Computed values

## interstitial H near the interface of SiO2 on relaxed Si0.25Ge0.75(001), in the Si0.25Ge0.75, 1.8 Å from interface 2, relaxed at charge +1 with bonds to 1 Ge + 1 Si and at charge -1 with bonds to 1 Si
r2SCAN meta-GGA results
remark: one site in one model; one charge is only metastable; the same calculation in HSE06 missed its lab check
thermodynamic charge-state transition energy (+1/-1) from the valence band top of Si0.25Ge0.75: -0.05 eV
thermodynamic charge-state transition energy (0/-1) from the valence band top of Si0.25Ge0.75: -0.11 eV